Computed values

crystal  system  theory  remark  defect-induced Ga 2p core-level binding-energy shift without final-state effects, for an individual atom 1.5 Å from the defect centre [eV]  defect-induced Zn 2p core-level binding-energy shift without final-state effects, for an individual atom 1.6 Å from the defect centre [eV]  defect-induced Al 2p core-level binding-energy shift without final-state effects, for an individual atom 2.2 Å from the defect centre [eV]  defect-induced O 1s core-level binding-energy shift without final-state effects, for an individual atom 2.3 Å from the defect centre [eV]  defect-induced O 1s core-level binding-energy shift without final-state effects, for an individual atom 2.5 Å from the defect centre [eV]  defect-induced Al 2p core-level binding-energy shift without final-state effects, for an individual atom 2.6 Å from the defect centre [eV]
a-Al2O3/a-InGaZnO4 stack  O vacancy (charge 0; 0.2 Å into the amorphous InGaZnO4 from the interface; nearest its centre are Ga at 1.5 Å, Zn at 1.6 Å and Al at 2.2 Å) in a stack  PBEsol on HSE06 geometries  atoms' shifts narrowly missed their lab check; one small model of the interface  -0.01  0.60  0.13  0.00  0.52  0.02